Computed values

Formula & Symmetry & System & Functional & Remark & Result & lab value \\
\hline
Ni2PClBr2 & - & sheet, -1.5% uniaxial strain in its plane, at right angles to a shortest lattice vector & DFT-PBEsol & - & a-axis lattice constant 3.451 Å; lattice constant b 4.581 Å; average nearest-neighbor distance 2.318 Å; z_max − z_min of the atomic positions 5.256 Å; min. Br–1NN distance 2.380 Å; first-shell Br bond distance (max.) 2.406 Å & - \\
MgHgSe₂ & P3m1 & uniaxial [1-100] strain of -1.5% & HSE06@PBE & - & calculated Eg (direct) 1.083 eV & - \\
LaTiTaO₆ & Pna2₁ & (001) biaxial strain, ε = -1.5% & DFT-PBE & doubtful & directional harmonic mean hole mass ⟨1/mh*⟩⁻¹ 1.915 m0 & - \\
hexagonal diamond (C) & - & (10-10) biaxial strain, ε = -1.5% & RPBE & - & calculated bandgap energy 3.27 eV & unstrained C (diamond, Fd-3m): band gap 5.4 eV (300 K) \\